Simulation summary

With HSE06 on r2SCAN geometries, we obtain for a Ga atom (with a share of the trapped electrons; neighbours O at 1.86, 1.87 and 1.91 Å; nearest metal Zn at 2.70 Å; 1.61 Å from the defect) at an O vacancy (charge 0; the missing O was bonded to 2 Ga and 1 Zn; nearest metals Zn at 1.6 Å, Ga at 1.6 Å, Ga at 1.6 Å, Ga at 3.1 Å and Ga at 3.3 Å) in In-Ga-Zn oxide (amorphous, 1:2:1 metal atomic ratio) (remark: such values missed their lab check; a learned potential made the glass) a quadrupole coupling C_Q of ⁷¹Ga of 9.2 MHz and a field-gradient asymmetry η of 0.60.
With r2SCAN+rVV10, we obtain for one Ar atom in a-Si2N2O (in the ring of 6 Si, 5 N and 1 O forming one cell's limiting constriction, whose centre lies 1.56 Å from the nearest atom of the undistorted network, shortest contact 2.23 Å for Ar···O) (remark: not checked against measurements; a learned potential made the glass; counted from a lower form of the glass) a barrier to diffusion (highest point of the easiest path through the glass, relative to the lowest site) of 5.87 eV.
Calculations on polar orthorhombic ZrO2 containing Ge on 6.25% of cation sites and uncompensated V_O on 3.12% of O sites (0 GPa, one Zr30Ge2O62 quasirandom supercell, spatially uniform +P to −P switching, cross-plane oxygen motion through Pbcm) with r2SCAN+rVV10 yield a volume per cation site (at the transition state) of 33.37 Å³ and a calculated band gap (at the transition state) of 2.97 eV.
With RPBE//r2SCAN+rVV10, we obtain for the reaction O-SiMe3* + Si2Cl6 → O-Si(SiCl3)Cl2* + SiMe3Cl (inhibitor's displacement; following O-H* + SiMe3(NMe2) → O-SiMe3* + HNMe2; the grafted Si is bonded to one O of the surface; SiCl3 = trichlorosilyl) on α-cristobalite SiO2(101) with 4.9 Q3 silanols (single Si-OH) per nm² (slab model with a 1.63 nm² lateral cell) (remark: not checked against measurements) an adsorption energy before reaction (negative if bound) of 0.51 eV, a reaction energy (from the separated reactants to the separated products) of 0.01 eV, a reaction energy (from the separated reactants to the adsorbed products, before desorption) of 0.26 eV and a desorption energy of the gaseous product of -0.25 eV.
Calculations on the gas-phase dissociative electron attachment e⁻ + SiMe3(Me-amd) → SiMe2(Me-amd)⁻ (rearranged) + CH3 (Me-amd: N,N'-dimethylacetamidinato) with r2SCAN-D4//ωB97X-D3(BJ) (remark: not checked against measurements) yield a thermochemical threshold energy at 0 K of 2.59 eV.
Calculations on a suspended (110)-oriented film, 1.05 nm in thickness, of cubic AlRh (Pm-3m) (5 atomic layers thick, top surface covered by an ordered chlorine overlayer at 8 atoms nm⁻², T = 300 K, current ∥ [001]) with RPBE on rescaled r2SCAN geometries (remark: not checked against measurements; the adsorbed atoms are so close that they probably repel and overlap) yield a ballistic conductance per width of 7.88 G₀/nm, a ballistic conductance per cross-sectional area of 0.572 ×10¹⁵ S/m², a ratio to the bulk's ballistic conductance per area of 1.19, a ratio to the bulk's conductivity (at the same constant relaxation time) of 0.898 and a ratio to the clean film's ballistic conductance (along the same crystal direction) of 0.875.
With ωB97M-V//ωB97X-D3(BJ), we obtain for the gas-phase dissociation 4-NCC6H4NH2⁻ → C6H6N (SMILES Nc1cc[c]cc1) + CN⁻ (parent molecule: 4-aminobenzonitrile) (remark: not checked against measurements; more diffuse functions might bind the anion more; the ion is at best metastable; a dipole-bound anion wouldn't show in this basis) a dissociation energy at 0 K of 1.78 eV.
With PBEsol on r2SCAN+rVV10 geometries, we obtain for Zr-substituted perovskite CaTiO3 (4 Zr on Ti sites per 8 formula units) (space group P1, single quasi-random configuration, relaxed stress-free cell, referred to pseudocubic axes a ≤ b ≤ c) (remark: this method missed its lab check) an optical permittivity along a of 5.14, an optical permittivity along b of 5.21 and an optical permittivity along c of 5.20.
Calculations on a free-standing 0.98 nm thick (100) film of PtAl (P213) (8 atomic layers, both faces Al/Pt-terminated and cut 0.92 Å above the next Al/Pt layer) with RPBE on rescaled r2SCAN geometries yield a density of states at the Fermi level of 0.327 states/(eV atom).
With rev-vdW-DF2, we obtain for C5H5 adsorbed on Co(0001) (slab area 1.33 × 10⁻¹⁴ cm² per cell) a work function (3.0 per nm²) of 3.59 eV and a mean Bader charge per adsorbate (3.0 per nm²) of -0.60 e.
With PBEsol ΔSCF on r2SCAN geometries, we obtain for a Hf atom (bonded to 5 O at 1.98 to 2.40 Å; 2.5 Å into the monoclinic HfO2(010) from the electrode's outer plane) in a stack of monoclinic HfO2(010) between Mo(110) electrodes (remark: atoms' shifts narrowly missed their lab check; one small model of the interface; a final state screened by an electron from the metal, up to 1 eV under the poorly screened one; the oxide's binding energies are probably too high) a difference of the Hf 4f binding energy from that of gaseous HfF4 (the solid's counted from the Fermi level, and the gas's from the vacuum level) of -8.95 eV.
Calculations on an In atom (neighbours O at 2.08, 2.09, 2.14, 2.18 and 2.20 Å; nearest metal In at 3.16 Å; 2.32 Å from the defect) at an O vacancy (charge +2; the missing O was bonded to 4 In; nearest metals In at 2.3 Å, In at 2.5 Å, In at 2.5 Å, In at 2.6 Å and In at 3.1 Å) in amorphous In2O3 with r²SCAN (remark: such values missed their lab check, which had only other elements; a learned potential made the glass) yield a quadrupole coupling C_Q of ¹¹⁵In of -201 MHz and a field-gradient asymmetry η of 0.60.
Calculations on a Si atom (bonded to 3 H and N; Si-N 1.78 Å) of intact adsorbed trisilylamine on Ru(0001), with a quarter layer of O in hcp hollows (2×2) (coverage 0.99 per nm²) with r2SCAN ΔSCF on r2SCAN+rVV10 geometries (remark: its lab check passed, but had no case like this; at best metastable, as a reacted form is lower) yield a core-level Si 2p3/2 binding energy (from the Fermi level, calibrated to one measured line) of 101.09 eV.
With RPBE-D3//r2SCAN+rVV10, we obtain for BH3 adsorbate on non-crystalline Al2O3 with an areal density of 7.2 OH groups per nm² (undissociated, 0.90 molecules/nm²) (remark: not checked against measurements; one small patch, and a learned potential made the glass; the surface is metastable, as it has a lower form; a bond of the surface opens) an adsorption energy (against half a free B2H6 molecule) of -0.48 eV.
Calculations on the aqueous oxidation of the Si-Si bond of SiH(SiH3)2-SiH3 (a cluster model of silicon) by ClO⁻ (3 further explicit waters, etchant at 1 mol/L, an alternative to the lowest path found, multistep oxidation) with r2SCAN-D4/SMD//B3LYP-D4 (remark: this method missed its lab check; the vibrations don't confirm a saddle) yield a Gibbs energy barrier at 25 °C (largest rise from the reactants or any minimum reached first) of 47.4 kJ/mol.
Calculations on one triplet O2 molecule in a-HfSiO4 (most stable site in a single supercell, center 3.04 Å from the nearest unperturbed host atom, shortest guest–host distance d(O–O) = 2.94 Å) with PBE0-D3(BJ) on r2SCAN+rVV10 geometries (remark: not checked against measurements; a learned potential made the glass; the search can miss sites where the gas takes an electron or reacts) yield a solution energy (from the free gas, negative if bound) of -0.25 eV.